a-Al2O3 with a surface OH coverage of 7.2 per nm², reaction Hf(NEtMe)4 → HfC12H32N4(H)* (in which the surface's O-H bond parts, with what it took from the surface in brackets; Hf(NEtMe)4 = tetrakis(ethylmethylamido)hafnium), A = 2.22 nm² per cell
functional: HSE06-D3(BJ)//r2SCAN+rVV10
remark: not checked against measurements; one patch of a glass that a learned potential made; the slab has a lower form
reaction energy (from the separated reactants to the adsorbed products): -2.50 eV

the reaction HCN* → CN* + H* on Si-terminated NbSi2(10-12)
functional: rev-vdW-DF2
remark: not checked against measurements
reaction energy (each species adsorbed separately): 0.34 eV

amorphous SiO2 with 4.1 OH per nm², reaction O-H* + HfCp(NMe2)3 → O-Hf(C5H5)(NMe2)2* + HNMe2 (HfCp(NMe2)3 = (cyclopentadienyl)tris(dimethylamido)hafnium) at a full inhibitor layer of butyl(dimethylamino)dimethylsilane (bound by SiMe2(nBu)(NMe2) + H* → SiC6H15* + C2H7N; 2.1 per nm²), less one molecule per cell,, 1.45 nm² cell
functional: rev-vdW-DF2//r2SCAN+rVV10
remark: not checked against measurements; one patch of a glass that a learned potential made; the slab has a lower form
reaction energy (from the separated reactants to the adsorbed products): -1.75 eV
reaction energy (from the separated reactants to the separated products): -1.36 eV

hydroxylated β-Ga2O3(010), with 5.8 terminal OH and 5.8 bridging OH per nm², etch step *Ga + *OH + HCl(g) → *Ga-Cl + H2O(g) (HCl turning OH into H2O), simulation cell of 1.37 nm²
functional: HSE06-D3(BJ)//r2SCAN+rVV10
remark: not checked against measurements
reaction energy (from the separated reactants to the separated products): -0.57 eV
reaction energy (from the separated reactants to the separated products, at the best site found): -0.70 eV
reaction energy (from the separated reactants to the adsorbed products, before desorption): -1.33 eV
desorption energy of the gaseous product: 0.76 eV

β-Si3N4(0001) surface with OH and NH densities of 6.0 and 6.0 nm⁻², respectively, reaction O-H* + Ru(EtCp)(dmpd) → O-Ru(dmpd)* + EtCpH (Ru(EtCp)(dmpd) = (2,4-dimethylpentadienyl)(ethylcyclopentadienyl)ruthenium), A = 1.50 nm² per cell
functional: HSE06-D3(BJ)//r2SCAN+rVV10
remark: not checked against measurements; the slab has a lower form
reaction energy (from the separated reactants to the adsorbed products): 0.46 eV
reaction energy (from the separated reactants to the separated products): 1.51 eV
desorption energy of the gaseous product: 1.05 eV

reaction Ru(EtCp)2* → Ru(EtCp)* + (EtCp)* on Ru/Si-terminated CsCl-type RuSi(110)
functional: RPBE//rev-vdW-DF2
remark: this method puts whole depositions too far uphill
reaction energy (each species adsorbed separately): 0.08 eV

reaction 2 NH2* → NH3* + NH* on Mo/N-terminated β-Mo2N(001)
functional: RPBE//rev-vdW-DF2
remark: not checked against measurements; the program warned about an electronic state
reaction energy (each species adsorbed separately): -0.04 eV

pristine Mo(110), reaction Ru(EtCp)2 → Ru(EtCp)* + EtCp* (Ru(EtCp)2 = bis(ethylcyclopentadienyl)ruthenium), A = 1.12 nm² per cell
functional: r2SCAN+rVV10
remark: not checked against measurements
reaction energy (from the separated reactants to the adsorbed products, with the surface annealed): -4.30 eV